1. the reaction CH3NC(CH3)NCHO* → CH3NC(CH3)NCO* + H* on Cu(111): RPBE//rev-vdW-DF2 (remark: not checked against measurements) reaction energy (each species adsorbed separately) 0.80 eV
2. amorphous SiO₂ surface bearing 4.1 OH groups per nm², reaction C5H15N2OSi* + H* → C5H16N2OSi at a full inhibitor layer of tris(dimethylamino)(methyl)silane (bound by SiMe(NMe2)3 + H* → SiC5H15N2* + C2H7N; 1.4 per nm²), surface cell area 1.45 nm²: rev-vdW-DF2//r2SCAN+rVV10 (remark: r2SCAN+rVV10 missed its lab check on layers' densities and losses; one patch of a glass that a learned potential made; the slab has a lower form) reaction energy (to the separated products) 4.84 eV
3. elementary step C₂H₂_ad → 2 CH_ad on Rh(111) with a Si precoverage of 15.9 × 10¹⁴ atoms/cm², supercell area of 1.01 nm²: rev-vdW-DF2 (remark: not checked against measurements) reaction energy (each species adsorbed separately) -0.41 eV
4. reaction AlH(CH₃)₂* + RhF₆* → AlH(CH₃)₂F* + RhF₅* on the Al/Rh-terminated RhAl(110) surface: rev-vdW-DF2 (remark: this method puts whole depositions too far uphill; a bond is so stretched that an adsorbate may be little more than its pieces; a pose with a barely broken bond is lower) reaction energy (each species adsorbed separately) -3.76 eV
5. Al(C₂H₅)Cl* → AlCl* + C₂H₅* reaction on aluminum-terminated γ-TiAl(110): r2SCAN+rVV10//rev-vdW-DF2 (remark: this method puts whole depositions too far uphill; the slab's lower magnetic state isn't used) reaction energy (each species adsorbed separately) 0.39 eV
6. cleavage of chlorine from surface-bound SiClI₂, with SiI₂ and Cl both staying adsorbed, on tetragonal MoSi₂(112) terminated by silicon: rev-vdW-DF2 (remark: not checked against measurements; a pose with a barely broken bond is lower) reaction energy (each species adsorbed separately) -0.40 eV
7. clean ruthenium (0001) surface, reaction [C6H13S]* + HfCl4 → Cl* + [C6H13S]HfCl3 at a full inhibitor layer of hexanethiol (bound by HexSH → C6H13S* + ½ H2; 5.7 per nm²), surface cell area 1.57 nm²: rev-vdW-DF2//r2SCAN+rVV10 (remark: not checked against measurements; the separated products may be too high) reaction energy (from the separated reactants to the separated products) 1.84 eV
8. amorphous TiO₂ surface bearing 4.1 OH groups per nm², reaction [C6H6N]* + TiCl4 → Cl* + [C6H6N]TiCl3 at a full inhibitor layer of aniline (bound by aniline + OH* → C6H6N* + H2O; 2.7 per nm²), less one molecule per cell,, surface cell area 1.46 nm²: optB88-vdW//r2SCAN+rVV10 (remark: not checked against measurements; in the adsorbed product the ligand only bridges to the surface; one patch of a glass that a learned potential made) reaction energy (from the separated reactants to the adsorbed products) -1.11 eV